Calculated properties

Task: estimate the Boltzmann equation in r2SCAN+rVV10 result for AgInTe2 (space group I-42d).
Answer: share of the lattice thermal conductivity that is tunnelling between modes at 300 K by the Boltzmann equation in r2SCAN 6.00 %, ratio of the best direction's lattice thermal conductivity to the worst's at 300 K by the Boltzmann equation in r2SCAN 1.10, lattice thermal conductivity in its worst direction at 300 K by the Boltzmann equation in r2SCAN 1.51 W/(m K), mean width of the phonons, as a share of their frequency, at 300 K by the Boltzmann equation in r2SCAN 5.00 % and mean lattice thermal conductivity at 300 K by the Boltzmann equation in r2SCAN 1.57 W/(m K)
Experiment gives it a thermal conductivity of 0.015 W/(cm K) (chalcopyrite).

Q: What does Boltzmann equation in r2SCAN+rVV10 give for NaV3O8 (space group P21/m)?
A: The share of the lattice thermal conductivity that is tunnelling between modes at 300 K by the Boltzmann equation in r2SCAN is 18.72 %, the ratio of the best direction's lattice thermal conductivity to the worst's at 300 K by the Boltzmann equation in r2SCAN is 4.36, the lattice thermal conductivity in its worst direction at 300 K by the Boltzmann equation in r2SCAN is 1.43 W/(m K), the mean width of the phonons, as a share of their frequency, at 300 K by the Boltzmann equation in r2SCAN is 3.33 % and the mean lattice thermal conductivity in r2SCAN with dispersion forces at 300 K is 3.22 W/(m K).